Calculated properties

* monoclinic C8H6Br2CuN2 in No. 12: r²SCAN+rVV10 44 component of the elastic stiffness tensor in Voigt notation 18.5 GPa, 55 component of the elastic stiffness tensor in Voigt notation 6.5 GPa, 66 component of the elastic stiffness tensor in Voigt notation 5.2 GPa, 15 component of the elastic stiffness tensor in Voigt notation -2.9 GPa, 25 component of the elastic stiffness tensor in Voigt notation 1.1 GPa, 35 component of the elastic stiffness tensor in Voigt notation 3.9 GPa
* hexagonal CaYPd4Sn2 intermetallic in No. 187: DFT (r2SCAN) 11 component of the elastic stiffness tensor in Voigt notation 172 GPa, 12 component of the elastic stiffness tensor in Voigt notation 80.9 GPa, 13 component of the elastic stiffness tensor in Voigt notation 55.8 GPa, 33 component of the elastic stiffness tensor in Voigt notation 111 GPa, 44 component of the elastic stiffness tensor in Voigt notation 33.4 GPa
* C12H8Cl2N2 in P21/c: r²SCAN+rVV10 44 component of the elastic stiffness tensor in Voigt notation 7.4 GPa, 55 component of the elastic stiffness tensor in Voigt notation 8.4 GPa, 66 component of the elastic stiffness tensor in Voigt notation 1.1 GPa, 15 component of the elastic stiffness tensor in Voigt notation -6.3 GPa, 25 component of the elastic stiffness tensor in Voigt notation 2.2 GPa, 35 component of the elastic stiffness tensor in Voigt notation 1.4 GPa
* orthorhombic Y3SiSe2 in No. 71: DFT (r2SCAN) 11 component of the elastic stiffness tensor in Voigt notation 138 GPa, 12 component of the elastic stiffness tensor in Voigt notation 23.0 GPa, 13 component of the elastic stiffness tensor in Voigt notation 62.2 GPa, 22 component of the elastic stiffness tensor in Voigt notation 197 GPa, 23 component of the elastic stiffness tensor in Voigt notation 24.9 GPa, 33 component of the elastic stiffness tensor in Voigt notation 133 GPa